{"formula": "NbVN₂", "sg": "Pmm2", "case": "neutral N vacancy defect (Va_N) (next to 2 Nb and 4 V), periodic cell with 32 atoms", "xc": "DFT-PBE", "density of states N(E) averaged over approximately E_F ± 0.4 eV [states/eV per atom]": 0.312, "DOS spin polarization near E_F [%]": 7.90, "M_tot per cell [Bohr magnetons]": 0.777, "max. atomic spin moment m_s [Bohr magnetons]": 0.171}
{"formula": "TaIrSi", "sg": "Pnma", "case": "Ga substituting for Si, 12.5% Ga", "xc": "DFT-PBEsol", "density of states N(E) averaged over approximately E_F ± 0.4 eV [states/eV per atom]": 0.354}